SrSn2Te3 (010) in C2/m, monoclinic, 20.5 Å thick / DFT (r2SCAN) / average distance from each atom to its closest neighbor: 3.140 Å / slab thickness d between the centres of the outermost atoms: 18.71 Å / shortest interatomic distance: 3.060 Å
In2AlNP2 (010) in Imm2, orthorhombic, 7.9 Å thick / DFT (r2SCAN) / average distance from each atom to its closest neighbor: 2.244 Å / slab thickness d between the centres of the outermost atoms: 6.699 Å / shortest interatomic distance: 1.940 Å
Nb4GaC2P (11-20) in P-6m2, hexagonal, 6.4 Å thick / DFT (r2SCAN) / average distance from each atom to its closest neighbor: 2.219 Å / slab thickness d between the centres of the outermost atoms: 5.480 Å / shortest interatomic distance: 2.072 Å
SnZrBr6 (11-20) in R-3, rhombohedral, 6.8 Å thick / DFT (r2SCAN) / average distance from each atom to its closest neighbor: 2.550 Å / slab thickness d between the centres of the outermost atoms: 6.147 Å / shortest interatomic distance: 2.465 Å
BaAsF (010) in C2/m, monoclinic, 6.7 Å thick / DFT (r2SCAN) / average distance from each atom to its closest neighbor: 2.542 Å / slab thickness d between the centres of the outermost atoms: 4.321 Å / shortest interatomic distance: 2.485 Å
CaPd2InGa, (100) film, about 9 Å thick (on the ordered crystal's own axes), with Al for the outermost Ga / DFT-PBEsol / average distance from each atom to its closest neighbor: 2.610 Å / vertical height h between the lowest and highest atoms: 6.891 Å / substituent–host nearest-neighbor distance in the film: 2.430 Å
chromous bromide (CrBr2) in P42/mnm, tetragonal, (001)-oriented surface, 7.5 Å thick / DFT (r2SCAN) / average distance from each atom to its closest neighbor: 2.554 Å / slab thickness d between the centres of the outermost atoms: 5.554 Å / shortest interatomic distance: 2.488 Å
TaRhCoZn in F-43m, (110) surface, 6.4 Å film / DFT-PBEsol / average distance from each atom to its closest neighbor: 2.513 Å / slab thickness d between the centres of the outermost atoms: 4.671 Å / shortest interatomic distance: 2.462 Å